Simulation summary

formula; space group; system; theory; near-Fermi-level density of states (DOS, window half-width ≈ 0.2 eV) [states/eV per atom]
tetragonal CaPd4Ge2(001) surface; P42/mnm; 9.6 Å thick layer; GGA-PBEsol; 0.624
Mg3AuAg2; -; (101) film, about 9 Å thick ({310} on the underlying cubic axes), with Cu for the outermost Ag; HSE; 0.303
monoclinic PtPdIn; C2/m; -; r2SCAN+SOC; 0.323
rhombohedral La2IrAg(11-20) surface; R-3m; 6.3 Å thick layer; vdW-DF-cx; 0.656